DFT results

formula  space group  system  functional  wire grid's extinction ratio at 430 nm [dB]  wire grid's transmittance at 430 nm [%]
TiNb2O3  P4/mmm, No. 123  gap: HSE06, wavelength: 430, period: 100, width: 30, height: 150  Meep, on r²SCAN+U  20.3  72